Calculated properties

optB88-vdW predicts that Ti3Se (Pm-3n) has a theoretical band gap of 0.00 eV.
rVV10 predicts that a sheet of Hf2TaSn2Se10 (C2/m) (1 layer) has a theoretical band gap of 0.00 eV.
DFT-HSE06 gives tetragonal Ni₂NbSi₂ (100) (I4/mmm, tetragonal) (5.4 Å thick film) a theoretical band gap of 0.00 eV.
DFT-HSE06 predicts that tetragonal CuNi₂ (I4₁/amd, tetragonal) has a theoretical band gap of 0.00 eV.
DFT-PBEsol predicts that monoclinic Zn₂HgCd₂S₅ (010) (Cm, monoclinic) (6.0 Å thick film) has a theoretical band gap of 1.70 eV.
DFT-PBEsol gives orthorhombic MoTaHf₂Si₂ (110) (Pmc2₁, orthorhombic) (9.7 Å thick film) a theoretical band gap of 0.00 eV.
HSEsol predicts that hexagonal ZnAuLa₂Si₂ (112̄0) (P6̄m2, hexagonal) (10.6 Å thick film) has a theoretical band gap of 0.00 eV.
DFT-HSE06 predicts that cubic Zn₂IrTi (110) (F4̄3m, cubic) (12.9 Å thick film) has a theoretical band gap of 0.00 eV.
DFT-HSE06 gives orthorhombic Co₃Fe₂Mn (100) (Cmmm, orthorhombic) (8.3 Å thick film) a theoretical band gap of 0.00 eV.
DFT-r2SCAN gives trigonal SnAlBaH (112̄0) (P3m1, trigonal) (11.4 Å thick film) a theoretical band gap of 0.56 eV.
HISS predicts that monoclinic VTiO₄ (001) (P2₁/m, monoclinic) (17.9 Å thick film) has a theoretical band gap of 3.95 eV.
DFT-HSE06 gives monoclinic Zr₂Cu₄Te₅S (Cm, monoclinic) a theoretical band gap of 0.66 eV.